First-principles data

[r2SCAN+rVV10] sodium lutetium indium telluride (Na2LuIn3Te6) (P-3m1): shear modulus = 22 GPa, Young's modulus = 56 GPa
[r2SCAN meta-GGA] AgInTeSe (I212121): shear modulus = 14 GPa, Young's modulus = 37 GPa